Calculated properties

At the r2SCAN level, the (11-22) surface of HfSbH [P-6m2] shows a surface energy σ of 1.20 J m-2.

According to r2SCAN, Ni<sub>5</sub>Pd [Cmmm, No. 65] has a density of 9.77 g/cc, an E<sub>compound</sub> − E<sub>competing</sub> phases of 33 meV per atom, a cohesive energy per atom of 4.53 eV/atom and a total DOS at the Fermi energy of 1.23 per eV per atom.

According to r²SCAN+U, NdFeO<sub>3</sub> (neodymium orthoferrite) [Pnma, No. 62] (remark: 4f moments left out) has a net magnetization of 0.00 μB per atom.

According to r2SCAN, SrCa<sub>3</sub>Sn<sub>4</sub>O<sub>12</sub> [Pm, No. 6] has a shear modulus of elasticity of 88 GPa and a Young modulus of 223 GPa.

According to r²SCAN with independent particles and HSE06's gap, at long wavelengths, orthorhombic perovskite cadmium metastannate (gap: HSE06, wavelength: 589, thickness: 500) has a n(0) (IPA) of 2.04 and an independent-particle birefringence Δn in the long-wavelength limit of 0.009.

At the HSE06, on the structure from r²SCAN, of the electrons alone, at long wavelengths level, α-gadolinium pyrosilicate shows a birefringence δ of 0.036 and a refractive index (RI) of 1.803.

At the r2SCAN level, CaLaAlO<sub>4</sub> [I4mm, No. 107] shows an energy to create one oxygen vacancy on a crystal facet of 5.46 eV.

According to r²SCAN+rVV10, HgWO4 [C2/c] has a density of 9.29 g/cc, an E<sub>compound</sub> − E<sub>competing</sub> phases of -34 meV per atom and a cohesive energy per atom of 5.14 eV/atom. Measurements on it find a density of 9.212 g/cm³ (monoclinic).

At the r²SCAN, against HSE06's band edges level, Sn on Cu's site in CuInTe2 [I-42d] shows an ionization energy of the deepest defect level, measured from the nearer band edge of 0.07 eV.

According to HSE06, Y<sub>8</sub>Sc<sub>23</sub>VO<sub>48</sub> [P2, No. 3] has a calculated band-gap energy of 3.67 eV.

At the r2SCAN level, Cu<sub>4</sub>In [I4/m, No. 87] shows a net magnetization of 0.00 μB per atom.

At the r2SCAN level, Sr<sub>3</sub>Er<sub>2</sub>O<sub>5</sub>Br<sub>2</sub> [I4/mmm, No. 139] shows a volume of 19.4 A^3/atom.

At the r2SCAN level, the (21-30) surface of WCo3 [P-6m2] shows a surface energy σ of 2.22 J m-2.

According to r²SCAN+rVV10, the (011) surface of K2Zn3Se4 [Ibam] has a surface energy σ of 0.46 J m-2.

At the r2SCAN level, the (01-12) surface of Er2TeS [R3m] (remark: on the Er side of (01−12), next to Er) shows a r2SCAN dissociative adsorption energy of H<sub>2</sub> (adjacent fragments) of -1.83 eV.

According to r2SCAN, Sc<sub>3</sub>S<sub>4</sub> [P6<sub>3</sub>/m, No. 176] has a shear modulus of elasticity of 31 GPa and a Young modulus of 80 GPa.

According to r²SCAN+rVV10, Ba4Hf3O10 [I4/mmm] has a volume of 15.3 A^3/atom.

According to band alignment in G0W0 (on r²SCAN's bands), beta-sodium gallate(100) surface (atoms: as cut) has an IP (G0W0) of 8.28 eV and an E<sub>vac</sub> − E<sub>CBM</sub> (G_0W_0) of 2.45 eV.

At the r2SCAN level, Ti<sub>5</sub>TaC<sub>3</sub> [P-3m1, No. 164] shows a net magnetization of 0.00 μB per atom.

At the r2SCAN level, hexagonal Be1 Cu4 Sm1 [No. 187] (remark: 4f levels left out) shows a calculated band-gap energy of 0.00 eV.

At the r2SCAN level, Ti<sub>2</sub>CuSi<sub>2</sub>(310) surface [P4/mbm, No. 127] shows a surface energy σ of 1.88 J m-2.

According to r²SCAN+U, Ca<sub>2</sub>CrO<sub>4</sub> [Pbca, No. 61] has a ΔE<sub>f</sub> of -2.83 eV/atom.

At the r2SCAN level, a dilute Au solute in ZnZr<sub>8</sub>N<sub>4</sub> [I4/m, No. 87] shows a solution energy of Au relative to its pure element of -1.39 eV, an Au solution enthalpy at saturation of -0.01 eV and an Au impurity relaxation volume Ω<sub>rel</sub> of -1.3 Å3.

At the r2SCAN level, Hf<sub>35</sub>As [P-6m2, No. 187] (nonmagnetic calculation) shows a volume of 22.1 A^3/atom.

At the r2SCAN level, the (011) surface of Fe3Ni3B2 [P21] shows a surface energy σ of 2.54 J m-2.

At the HSE06 level, Sr3Ta2O8 [I41/a] shows a calculated minimum vertical gap between the valence and conduction bands of 5.76 eV, a calculated fundamental gap including spin–orbit effects of 5.75 eV, a density of 6.64 g/cc and an E<sub>compound</sub> − E<sub>competing</sub> phases of 55 meV per atom.

At the HSE06 level, Cu2CdSiS4 [Pc] shows a calculated minimum vertical gap between the valence and conduction bands of 2.54 eV and a calculated fundamental gap including spin–orbit effects of 2.54 eV. Experimentally, Cu2CdSiS4 (orthorhombic, Pmn21) has a band gap of 2.45 eV. Experimentally, Cu2CdSiS4 (wurtz-stannite, Pmn21) has a band gap of 2.45 eV (300 K, indirect).

According to r2SCAN, CaAu<sub>6</sub>Ge<sub>2</sub> [P4/mmm, No. 123] has a density of 13.14 g/cc, an E<sub>compound</sub> − E<sub>competing</sub> phases of 44 meV per atom, a cohesive energy per atom of 3.61 eV/atom and a total DOS at the Fermi energy of 0.30 per eV per atom.

According to G0W0@r²SCAN, before the exciton, Sc6WO12 [R-3] has a calculated G₀W₀ quasiparticle gap (excitonic effects neglected) of 5.16 eV.

According to HSE06, K<sub>2</sub>Pb<sub>2</sub>Te<sub>3</sub> [Pnma, No. 62] has a calculated band-gap energy of 1.58 eV.

At the r²SCAN+rVV10 level, Sc<sub>10</sub>Ge<sub>3</sub>Te<sub>3</sub> [P-62m, No. 189] shows a shear modulus of elasticity of 52 GPa and a Young modulus of 130 GPa.

At the DD-r²SCANH with spin-orbit coupling level, CuCdAlS<sub>3</sub> [Cm, No. 8] shows a calculated band-gap energy of 2.25 eV.